First-principles data

Within HISS, the N<sub>C</sub> defect (site 1 of 2) in Mo<sub>2</sub>C (molybdenum hemicarbide) (space group P-31m) (sublattice concentration 1/9) is found to have a D(E) averaged from about 0.4 eV below to about 0.4 eV above E<sub>F</sub> of 0.485 states/eV per atom.
The neutral Va<sub>Ti</sub> defect in TiCoSi (space group P4/nmm) (24 atoms/cell) was studied in hybrid DFT (HSE06) (remark: doubtful: the average over energy may be far from the value at the Fermi level itself, and can even change the other way), where its D(E) averaged from about 0.4 eV below to about 0.4 eV above E<sub>F</sub> equals 0.412 states/eV per atom.
The Hf<sub>Mo</sub> defect (next to 8 Mo) in Ta<sub>3</sub>Mo<sub>5</sub> (space group Im-3m) (sublattice concentration 1/20) was studied in hybrid DFT (HSE06), where its D(E) averaged from about 0.4 eV below to about 0.4 eV above E<sub>F</sub> equals 0.552 states/eV per atom.
Within DFT (LDA), the Ga<sub>In</sub> defect (8-fold site) in Ca<sub>3</sub>Zn<sub>8</sub>In<sub>3</sub> (space group C2/m) (sublattice concentration 1/6) is found to have a D(E) averaged from about 0.4 eV below to about 0.4 eV above E<sub>F</sub> of 0.388 states/eV per atom.
Within HSEsol, Co<sub>2</sub>ZrSi<sub>2</sub> (space group I4/mmm) is found to have a D(E) averaged from about 0.4 eV below to about 0.4 eV above E<sub>F</sub> of 0.293 states/eV per atom.
RuBr<sub>3</sub> (ruthenium tribromide) (space group P6<sub>3</sub>/mcm) was studied in r²SCAN+rVV10, where its D(E) averaged from about 0.4 eV below to about 0.4 eV above E<sub>F</sub> equals 0.698 states/eV per atom.
A neutral W vacancy (site 1 of 2) in TaNbW2S8 (space group P3m1) (36-atom cell) was studied in HISS, where its D(E) averaged from about 0.4 eV below to about 0.4 eV above E<sub>F</sub> equals 0.299 states/eV per atom.
Ti<sub>3</sub>Se (space group I-4) was studied in r²SCAN+SOC, where its D(E) averaged from about 0.4 eV below to about 0.4 eV above E<sub>F</sub> equals 0.777 states/eV per atom.